Computed values

Within r²SCAN, Y4In2O in I4/mmm is found to have a wavelength (dip in reflectance) of 400 nm and a reflectance (dip in reflectance) of 33 %.
Within r²SCAN+rVV10, CaLa2MgN in P4/mmm is found to have a wavelength (dip in reflectance) of 570 nm and a reflectance (dip in reflectance) of 44 %.